First-principles data

When the cubic NiSi$_2$(110) surface (Fm$\bar{3}$m, no. 225) (film thickness 5.7 Å) is calculated with DFT (PBEsol), the mean distance to the nearest neighbour is 2.317 Å, the distance between the film's outermost nuclei is 3.928 Å and the shortest distance between two atoms is 2.289 Å.